* fourfold vacancy beside Sr in HfO2 at Δμ(O) = −2 eV: r²SCAN (Freysoldt) thermal ionization energy of the first trapped electron 1.55 eV, relaxation energy (1st e⁻) 1.04 eV, effective correlation energy U 0.669 eV